First-principles data

diffusion of the Ni vacancy along the (111) twin boundary in MnP-type NiSi | RPBE (remark: not checked against measurements) | defect segregation energy with respect to bulk NiSi (negative = bound): -0.29 eV